A surface Al atom (bonded to 6 Ni and 4 Al, and to Cl of the adsorbate; level with the adsorbate-free surface's top heavy atom) beside reacted SiMeCl3 (split into CH3Cl2Si (on Ni) and Cl (on Al and Ni)) on clean (110) surface of NiAl (1.08 nm⁻² coverage) was studied in r²SCAN ΔSCF on r²SCAN+rVV10 geometries (remark: its lab check passed, but had no case like this; its calibration, in a metal, may not carry over; other products may be lower), where its Al 2p3/2 core-level binding energy relative to EF (calibrated against one experimental peak) equals 72.93 eV.